At the r²SCAN+rVV10 level, a surface O atom (bonded to 2 Hf, and to Sn of the adsorbate; 0.1 Å above the adsorbate-free surface's top heavy atom) beside intact adsorbed Sn(NMe2)4 on clean m-HfO2(-111) (surface coverage 0.76 nm⁻²) shows an O-Hf bond length (min) of 2.05 Å, a maximum O–Hf bond length of 2.15 Å and an O–Sn bond length to the adsorbate of 2.24 Å.